Crystal & Space group & Method & Result \\
\hline
scheelite-type KTcO4 & - & DFT (PBE) & calculated density 3.05 g/cm^3; energy relative to competing phases -158 meV/atom; E_coh 5.14 eV atom⁻¹ \\
GdMg8Ag & P21/m & r2SCAN meta-GGA & enthalpy of formation -0.04 eV atom⁻¹ \\